DFT results

Crystal; System; Method; Remark; ΔE of reaction with adsorbates at infinite separation [eV]
the reaction NH3* → NH2* + H* on Ir(211) precovered with 1.6 acac per nm²; 1.82 nm² cell, acac: acetylacetonate; RPBE//rev-vdW-DF2; "not checked against measurements; the layer rearranges into a lower form than its reference; the layer has a lower arrangement that the search missed; the search may have missed a lower arrangement of the layer"; -0.42